Computed values

According to r²SCAN, a Zn atom (bonded to 5 O; to 4 O without the defect; 2.61 Å from the defect) at an O vacancy holding two H (charge +2; as one H on metal and a hydroxyl; the missing O was bonded to 2 In, 1 Ga and 1 Zn; nearest metals Ga at 2.0 Å, In at 2.2 Å, Zn at 2.5 Å, In at 2.5 Å and Zn at 3.2 Å) in InGaZnO₄ in the amorphous state (remark: not checked against measurements; a learned potential made the glass; without the cell's charged background, about 0.2 eV higher per unit of positive charge; with the core hole its sign may differ) has a Zn 1s binding energy shift in the initial-state approximation, relative to the Zn mean in the pristine film of 0.23 eV and a ΔEB(Zn 1s, initial state) with respect to the same site in the defect-free cell of -0.24 eV.